N_C near the 4H-SiC(11-20)/SiO2 interface, 2.4 Å into the 4H-SiC from interface 1 by hybrid DFT (HSE06) (remark: one site in one model; shallow levels aren't counted) => stable charge state at the VBM of 4H-SiC 1 e, q(E_F = E_C), 4H-SiC -1 e